First-principles data

| Compound | Theory | Relaxation energy of the first electron [eV] | Optical depth of the first electron [eV] | Binding energy [eV] |
|---|---|---|---|---|
| 3-fold coordinated VO with a neighboring Ti atom in HfO2 for Δμ(O) = −4 eV | VASP (PBEsol, Makov-Payne) | 0.955 | 2.40 | 0.485 |